Simulation summary

When SiMe3Cl adsorbed on bare InP(110) (coverage 0.68 per nm², intact) is calculated with r2SCAN+rVV10, the shortest Cl-In bond length between adsorbate and surface is 2.82 Å and the largest-magnitude change in Si-Cl bond length on adsorption (signed) is 0.049 Å.
When InCl3 on the (111) face of fluorinated bixbyite In2O3 with 10.1 F/nm² (not dissociated, surface concentration 0.56E14 cm-2) is calculated with r2SCAN+rVV10 (remark: one of several forms of this termination; a bond of the surface opens), the shortest Cl-In bond length between adsorbate and surface is 2.55 Å, the shortest In-F bond length between adsorbate and surface is 2.06 Å and the largest-magnitude change in In-Cl bond length on adsorption (signed) is 0.159 Å.